Simulation summary

Calculations on rhombohedral H1 S2 Ta1 in R3m with rev-vdW-DF2 yield a theoretical minimum direct band gap of 2.082 eV. With DFT-PBEsol, we obtain for cubic O8 Sr6 Zr1 in Fm-3m a G<sub>H</sub> of 58.39 GPa, a Young's modulus (Voigt–Reuss–Hill average) of 144.8 GPa, an elastic stiffness coefficient c<sub>11</sub> of 175.3 GPa, an elastic stiffness coefficient c<sub>12</sub> of 51.81 GPa and an elastic stiffness coefficient c<sub>44</sub> of 56.26 GPa. With DFT-PBEsol, we obtain for rhombohedral Pt4 Ru1 in R-3m a volume of 15 Å^3/atom. With MS2, we obtain for Na2Al2Se3S in P1 (remark: doubtful: it includes the strain energy of another functional's geometry) an energy relative to the composition-weighted average of NaAlSe<sub>2</sub> and NaAlS<sub>2</sub> in their C2/c forms of 3.750 meV per atom. With DFT-PBEsol, we obtain for TiAg2In in P2/m a density ρ of 8.815 g/cc, an average nearest-neighbour interatomic distance of 2.776 Å, an a-axis length of 2.832 Å, a lattice parameter b of 4.709 Å, a c lattice constant of 5.363 Å and a conventional-cell β of 94.68 deg. With DFT (r2SCAN), we obtain for irarsite (IrAsS) in P213 (remark: without LO-TO splitting) a highest Γ-point phonon frequency of 393 cm⁻¹. Calculations on orthorhombic Ir1 Ru3 in Cmmm with DFT (r2SCAN) yield a density ρ of 15.01 g/cc, an average nearest-neighbour interatomic distance of 2.682 Å, an a-axis length of 5.373 Å, a lattice parameter b of 7.605 Å, a c lattice constant of 2.682 Å and an average distance from the Ru site to its 12 nearest neighbors of 2.686 Å. Calculations on rhombohedral Ga1 In1 O4 Zn1 in R3m (at p = 4 GPa) with hybrid DFT (HSE06) yield a theoretical band gap of 3.1 eV. As measured, Ga1 In1 O4 Zn1 (phase not stated) at ambient pressure has a band gap of 3.4 eV. With DFT (r2SCAN), we obtain for monoclinic B2 Nb1 Ti1 in Pm a volume of 11 Å^3/atom. Calculations on tetragonal Al4 La1 Nb2 in I4/mmm with hybrid DFT (HSE06) yield an average DOS within approximately ±0.2 eV of the Fermi level of 0.620 states/eV per atom, a G<sub>H</sub> of 71.97 GPa, a Young's modulus (Voigt–Reuss–Hill average) of 177.7 GPa, an elastic stiffness coefficient c<sub>11</sub> of 204.5 GPa, an elastic stiffness coefficient c<sub>12</sub> of 82.93 GPa and an elastic stiffness coefficient c<sub>13</sub> of 58.65 GPa. Calculations on rhombohedral Cd4 S6 Se1 Zn3 in R3m (at p = 3 GPa) with MACE-MPA-0 (machine-learned potential) (remark: without LO-TO splitting) yield a highest Γ-point phonon frequency of 331 cm⁻¹. Calculations on monoclinic Nb2 O8 Sr1 Ti1 in C2/m with HSE12s (remark: without LO-TO splitting) yield a highest Γ-point phonon frequency of 966 cm⁻¹.